| compound | symmetry | case | method | max. atomic spin moment m_s [Bohr magnetons] | maximum absolute m_orb over all atomic sites [Bohr magnetons] |
|---|---|---|---|---|---|
| CoPtF6 | R-3 | -1.6% biaxial strain in the (10-10) plane | PBEsol+SOC | 2.644 | 0.121 |